Computed values

According to r2SCAN on HSE06 geometries, C in an interstitial position in baddeleyite (zirconia) (charge -1, spin 1/2, about C1 symmetry, nucleus: Zr with 7 O at 2.05 to 2.34 Å and 1 C at 2.47 Å, 2.47 Å from the atom with the most spin) (remark: this charge is never the stable one; the isotropic part lacks core polarization; in a test radical the isotropic part was over 25% off the all-electron value) has a ⁹¹Zr dipolar hyperfine term T (A∥ = a_iso + 2T) of -4.60 MHz.